DFT results

Compound  Method  Remark  log10 of the rate constant for desorption in s⁻¹ at 200 °C  log10 of the rate constant for desorption in s⁻¹ at 300 °C  log10 of the rate constant for desorption in s⁻¹ at 400 °C
Al(N(CH3)2)3 adsorbed on Al/Cu-terminated η2-CuAl(001) (axes b < c < a)  detailed balance with unit sticking on RPBE//rev-vdW-DF2  the same calculation in rev-vdW-DF2 missed its lab check on binding energies  5.6  7.9  9.5